Simulation summary

Within hybrid DFT (HSE06), a 2D sheet of ZrS2 (parallel bilayer, S-on-S stacking) is found to have an electron affinity (EA) of 5.3 eV.

Within DFT (r2SCAN), a sheet of TiSe2 (remark: doubtful) is found to have a vacuum work function of 5.4 eV.

Within DFT (r2SCAN), rock-salt CrN (remark: not the ground state; doubtful) is found to have an enthalpy of formation of -0.7 eV atom⁻¹. Experimentally, it has a formation enthalpy of -124 kJ/mol, or -0.643 eV/atom (cubic).

Within hybrid DFT (HSE06), Ga3AsSb2 (P3m1) is found to have a calculated energy gap of 0.0 eV.

Within DFT (PBEsol), YAl2Si2 (P-3m1) is found to have a calculated energy gap of 0.0 eV. In the lab, it shows a band gap of 0 eV (CaAl2Si2 type, a metal, no gap).

Within PBE+D3(BJ), a 2D sheet of PtO2 (180°-twisted bilayer with O directly above non-interfacial O) is found to have a calculated energy gap of 1.5 eV.

Within HSE06@PBE, a 2D sheet of MoSe2 (parallel bilayer, Se-on-Se stacking) is found to have an electron affinity (EA) of 3.6 eV.

ordered Mo0.5W0.5Re3 (P-6m2) (m/n superlattice, m = 1, n = 1) was studied in WC, where its N(E) within ~0.4 eV of EF equals 0.979 states/eV per atom.

wurtzite GaN (P63mc) was studied in DFT (PBEsol), where its hole effective mass mh* harmonically averaged over directions equals 0.422 mₑ. As measured, GaN (P63mc) has a hole mass of 0.8 m_e (wurtzite, approximate).

Pt2NiPdGe2Si2 (Pm) (2 + 2 superlattice) was studied in MACE-MPA-0 (machine-learned potential), where its enthalpy of formation equals -0.5 eV atom⁻¹.

Within hybrid DFT (HSE06), SnGeSeS (Pm) (m/n superlattice, m = 2, n = 2) is found to have a calculated energy gap of 0.5 eV.

CuCoNiGe2 (Pm) (2 + 2 superlattice) was studied in DFT (r2SCAN), where its V/N equals 13 Å³ per atom.